crystal  space group  case  theory  remark  result
the gas-phase dissociative ionization e⁻ + SiH2(tBu) → SiH2 + tBu⁺ + 2 e⁻  -  -  B2GP-PLYP-D3(BJ)//ωB97X-D3(BJ)  not checked against measurements  reaction threshold energy from thermochemistry at 0 K 9.11 eV
interstitial O in amorphous In-Ga oxide (In:Ga = 3:1)  -  at a site where it rests at charge 0 as a peroxide ion, with O bonded to In at 2.13 Å, In at 2.32 Å, In at 2.38 Å, and O bonded to In at 2.14 Å, In at 2.15 Å, Fermi level at the conduction band minimum, against ½O2  HSE  a learned potential made the glass; not checked against measurements, and a related check on crystals missed; a single hole may be bound too weakly; one site in one model; includes a lasting rearrangement of the glass  E^f (q = -1) 0.58 eV
second transition state in the aqueous cleavage of the Si-O bond of Si(OH)F2-OSiH3 (a cluster model of SiO2) by HF with H3PO4  -  3 further explicit waters, etchant at 1 mol/L, its parts already together, associative path; at this point: H transfer  B3LYP-D4/C-PCM  -  length of the Si–O bond to the leaving group 1.843 Å; magnitude of the imaginary frequency ν‡ 388 1/cm
polar orthorhombic ZrO₂ (space group Pca2₁)  -  (111)-oriented film, ε = +2% (biaxial), monodomain, x1 along the long cell axis, x3 along P referenced to fluorite  DFT-LDA  not checked against measurements  elastic stiffness coefficient c44 (Voigt notation) 81 GPa; elastic stiffness coefficient c55 (Voigt notation) 77 GPa; elastic stiffness coefficient c66 (Voigt notation) 114 GPa
4H-SiC  P6₃mc  vacancy–vacancy complex (VC–VC), kk configuration on C sites, total magnetic moment 1 μ_B for q = +1 and 0 μ_B for q = 0  DD-r2SCAN  -  total mass-weighted distortion ΔQ (+1/0) 1.30 amu^½ Å; peak atomic displacement for the +1/0 charge-state pair 0.19 Å
elementary step *AlH(N(CH₃)₂) → *Al(N(CH₃)₂) + *H on the Al/Co termination of CoAl(110)  -  -  optB88-vdW//rev-vdW-DF2  the same calculation in rev-vdW-DF2 missed its lab check  activation barrier relative to the adsorbed reactant 0.04 eV
a-SiO₂ with Si-CH₃ species at an areal density of 4.1 nm⁻²  -  etch step (*O)3Si(CH3) + HF(g) → (*O)2SiF(CH3) + *OH (HF breaking the Si-O back bond), at the silicon atom originally bound to oxygen at 1.62, 1.64 and 1.67 Å and to carbon at 1.85 Å, with the 1.62 Å bond being cleaved, 1.45 nm² slab model  RPBE//r2SCAN+rVV10  not checked against measurements; one patch of a glass that a learned potential made; one site of one small amorphous model  initial-state adsorption energy Ead (negative for binding) -0.18 eV; reaction energy from separated reactants to product at the most favorable site found -2.00 eV
AlHF₂* on Rh(111)  -  -  detailed balance with unit sticking on r2SCAN+rVV10//rev-vdW-DF2  the same calculation in rev-vdW-DF2 missed its lab check on binding energies; a bond is so stretched that an adsorbate may be little more than its pieces; the slab's lower magnetic state isn't used  log10(k_des/s⁻¹) at 200 °C -13.1; log10(k_des/s⁻¹) at 300 °C -8.1; log10(k_des/s⁻¹) at 400 °C -4.6
low-density amorphous structure of InGaZnO₄ at 5.53 grams per cubic centimetre  -  Ga atom (neighbours O at 1.81, 1.83, 1.84 and 1.86 Å; nearest metal Zn at 3.03 Å), pristine, quenched model 1  HSE06 ΔSCF on r2SCAN geometries  not checked against measurements; a learned potential made the glass  Ga 2p core-level binding energy shift relative to the Ga average in the defect-free film -0.73 eV
zinc-blende GaAs  F-43m  chlorine at the arsenic position (ClAs), neutral charge state, relaxed off-site Cl configuration  HSE  rough, as an atom is too loosely held to be harmonic  on-site IFC of Cl (softest axis) 0.9 eV/Å²; intermediate principal value of the onsite force-constant tensor Φii of the chlorine atom 4.0 eV/Å²; on-site force constant of Cl along the stiffest direction 5.9 eV/Å²
Cu_i in amorphous TaB₂  -  largest interstitial voids as initial sites, relaxed, arithmetic mean over sites  r²SCAN  a learned potential made the glass  Bader charge of Cu at the transition state of the easiest hop -0.15 e; V_Bader(Cu) at the lowest-barrier saddle point 11.5 Å3; magnetic moment of Cu at the saddle point of the lowest-barrier hop 0.0 μ_B; shortest interatomic distance to Cu at the saddle point of the minimum-barrier jump 1.97 Å
gas-phase dissociation CoCp(CO)(N2) → Co(CO)(N2) + Cp  -  -  PBE0-D3(BJ)//ωB97X-D3(BJ)  not checked against measurements; a ground state's spin is unsure  energy required to break the bond at T = 0 K 2.94 eV
2H-MoSe₂  -  carbon at the selenium position (CSe)  r2SCAN+rVV10 with HSE06 band edges  such peaks were too low in GaN  luminescence band maximum for radiative capture of a hole by the defect with charge -1 0.77 eV
amorphous 4:1:1 indium-gallium-zinc oxide  -  H on metal at interstitial H (charge -1)  LAK on r2SCAN geometries  such values missed their lab check, which had only other elements; a learned potential made the glass; some sites aren't minima in HSE06; some sites include a lasting rearrangement of the glass; most sites probably have a lower form  size of the quadrupole coupling C_Q of ²H (mean over the 4 sites where it's bonded to 1 In and 1 Zn) 0.062 MHz
dissociation of adsorbed SiCl₂I₂ into adsorbed SiCl₂I and an adsorbed I atom on Si-terminated MnP-type RhSi(011) (axes b < a < c)  -  -  rev-vdW-DF2  this method missed its lab check  activation barrier relative to the adsorbed reactant 0.13 eV; ETS relative to the gas-phase reactant -0.76 eV
V_O near the orthorhombic Hf₀.₅Zr₀.₅O₂(100)/amorphous SiO₂ interface  -  3.0 Å from interface 2 on the o-Hf₀.₅Zr₀.₅O₂ side, site with 2 Hf and 1 Zr neighbours  HISS  one site in one model; not converged with the cell's size; the same calculation in HSE06 missed its lab check  spacing of the (q/q−1) and (q+1/q) charge transition levels, U_eff = ε(q/q−1) − ε(q+1/q), at q = +1 0.43 eV
heterostructure of Al₂O₃ on 4H-SiC with (0001) substrate orientation  -  model's 56 O atoms bonded to three Al in the amorphous Al2O3 in a stack  PBEsol on HSE06 geometries  atoms' shifts narrowly missed their lab check; one small model of the interface  mean initial-state O 1s binding energy shift relative to the average in the amorphous Al₂O₃ interior 0.04 eV; lower end of the range of initial-state O 1s binding energy shifts from the average line inside the amorphous Al₂O₃ -1.39 eV; highest O 1s core-level BE shift excluding final-state effects, referenced to the mean line inside the amorphous Al₂O₃ 1.33 eV
KAu₄Sn₆  Fddd  r2SCAN-optimized geometry with lattice parameters a < b < c  GGA-PBEsol  -  ρλ along the a axis at constant λ 21.8 ×10⁻¹⁶ Ω m²; ρ₀λ product along b (constant mean free path approximation) 19.7 ×10⁻¹⁶ Ω m²; ρ₀λ product along c (constant mean free path approximation) 56.6 ×10⁻¹⁶ Ω m²; product of bulk resistivity and electron mean free path ρ0λ (constant λ, conductivity averaged over directions) 26.2 ×10⁻¹⁶ Ω m²
reaction CoF(OH)(g) + e⁻ → CoF⁻(g) + OH(g)  -  -  CCSD(T)//ωB97X-D3(BJ)  not checked against measurements  reaction threshold energy from thermochemistry at 0 K 2.84 eV
dangling bond on an N atom bonded to three Ga, near the Al₂O₃–GaN(0001) interface  -  1.1 Å into the GaN from interface 2, the N face, (000-1), of GaN against Al2O3, total charge 0, reaction: N-H → bare N + H on a nearby anion  HSE  one path at one site in one model; not checked against measurements  ETS − EIS 2.18 eV; activation energy for the reverse reaction, Ea,r 0.04 eV; reaction energy 2.14 eV
isolated neutral Sc–Cu atom pair  -  head-on impact, CM-frame energies, lowest electronic state obtained  scalar-relativistic LDA  not checked against measurements  minimum interatomic separation R_min in a collision at 1 eV 1.658 Å; minimum interatomic separation R_min in a collision at 3 eV 1.556 Å; minimum interatomic separation R_min in a collision at 10 eV 1.372 Å; minimum interatomic separation R_min in a collision at 30 eV 1.168 Å; minimum interatomic separation R_min in a collision at 100 eV 0.925 Å; minimum interatomic separation R_min in a collision at 300 eV 0.707 Å
vapor-phase ligand metathesis of AlH(CH₃)₂ with SiH₂Cl₂ giving Al(CH₃)₂Cl and SiH₃Cl  -  -  transition-state theory with Eckart tunneling on PW6B95-D3(BJ)//ωB97X-D3(BJ)  not checked against measurements; overstated, as the saddle lies below the reactants  log₁₀ of the second-order rate constant (cm³ molecule⁻¹ s⁻¹) in the infinite-pressure limit at 100 °C -13.1; log₁₀ of the second-order rate constant (cm³ molecule⁻¹ s⁻¹) in the infinite-pressure limit at 200 °C -13.4; log₁₀ of the second-order rate constant (cm³ molecule⁻¹ s⁻¹) in the infinite-pressure limit at 300 °C -13.6; log₁₀ of the second-order rate constant (cm³ molecule⁻¹ s⁻¹) in the infinite-pressure limit at 400 °C -13.7
zinc-blende Ge₀.₅Si₀.₅  F-43m  palladium at the germanium position (PdGe)  DD-RSH-CAM  -  no-phonon line energy for hole trapping by the defect in charge state -1 0.65 eV
S/Cu(100) adsorption system (θ_S = 1/4 ML)  -  -  RPBE  the added element's arrangement is assumed  electron work function 5.06 eV
5-cation-layer free-standing (111) slab of cubic P-43m HfO₂  -  with 2 NH in place of 2 O per face in a 44 Å² surface unit cell  r2SCAN+rVV10  not checked against measurements; the film left that phase as it relaxed, and what it became depends on the search; sensitive to the arrangement of H  mean M–(μ_3-O) bond distance on the face with the higher vacuum energy level 2.14 Å; mean atoms-in-molecules (AIM) charge per O atom bonded to 3 cations at the face whose vacuum level lies higher -1.33 e; mean M–(μ_4-O) bond distance on the face with the higher vacuum energy level 2.20 Å; mean atoms-in-molecules (AIM) charge per O atom bonded to 4 cations at the face whose vacuum level lies higher -1.32 e
porous organosilicate glass (SiCOH) with two methyl groups to three Si (modelled as Si27C18O45H54)  -  reaction Si-CH3 + HCl → Si-Cl + CH4 of one molecule with one Si-CH3 bond, at one 1.84 Å bond picked for a low transition state, with the attacked Si bonded to O at 1.61, O at 1.63, O at 1.63 and C at 1.84 Å, and the leaving C to 3 H and 1 Si at angles of 111°, 111° and 112° to the bond, with the molecule beside it, before it reacts  r2SCAN+rVV10  the glass is a bond-switching model  Si–C distance (attacked atom to leaving atom) 1.84 Å; distance of the molecule's chlorine atom from the attacked silicon atom 4.66 Å; r(Cl_mol···H_transferred) 1.30 Å; distance between the leaving-group carbon and the transferring hydrogen 5.68 Å
Sr-substituted polar orthorhombic ZrO₂ with Sr on 3.12% of cation sites and 1.56% of the O sites vacant to compensate it  -  film orientation (111), biaxial strain -2%, alloy model: one Zr₃₁SrO₆₃ SQS, domain state: single, tensor axes: 1 = long axis, 3 = P direction from the fluorite reference  r2SCAN+rVV10  not checked against measurements  elastic stiffness coefficient c11 (Voigt notation) 400 GPa; elastic stiffness coefficient c22 (Voigt notation) 367 GPa; elastic stiffness coefficient c33 (Voigt notation) 349 GPa; elastic stiffness coefficient c23 (Voigt notation) 119 GPa; elastic stiffness coefficient c13 (Voigt notation) 126 GPa; elastic stiffness coefficient c12 (Voigt notation) 164 GPa
amorphous SiC:H dielectric whose H atomic fraction is 42% (represented by Si₄₀C₄₄H₆₀)  -  reaction Si-H + HF → Si-F + H2 of one molecule with one Si-H bond, at the bond with the lowest-energy activated complex found  r2SCAN+rVV10  barely checked against measurements; the glass is a bond-switching model; probably about 0.2 eV too low, to judge by coupled cluster on molecules  activation barrier ΔE‡ referenced to the molecule's most stable precursor state at the bond 1.18 eV
gas-phase dissociative electron attachment e⁻ + SiH(NHtBu) → Si(NHtBu) + H⁻  -  -  PBE0-D3(BJ)//ωB97X-D3(BJ)  not checked against measurements  reaction threshold energy from thermochemistry at 0 K 2.47 eV
1,2,4-triazole adsorbed on hydroxylated anatase TiO2(001), with 4.7 terminal OH per nm²  -  adsorbed without dissociation, 0.78/nm²  rev-vdW-DF2//r2SCAN+rVV10  not checked against measurements; the real surface's reconstruction is left out  adsorbate binding energy Eb (more negative = stronger binding) -0.94 eV
Mn-decorated (11-22)[1-100] symmetric tilt grain boundary in hcp Ru  -  taking the place of ruthenium atoms, 1.06 solute atoms per square nanometre  r2SCAN + Landauer transport  this method missed its lab check on pure metals' clean boundaries; the functionals differ widely on the added resistance; what a magnetic solute adds depends strongly on the functional; may not be converged  solute contribution to the specific grain boundary resistance 0.059 fΩ m²; RA 0.451 fΩ m²; mean electron reflectivity 43.1 %; Landauer G/A 0.9561 ×10¹⁵ S/m²
TiAl₃  I4/mmm  interstitial oxygen atom (Oᵢ), another low-energy site, O with 3 Al and 1 Ti neighbors, 1.61 Å from the nearest ideal Al lattice position  r²SCAN  -  q_Bader(O) -1.77 e; O Bader volume 11.6 Å3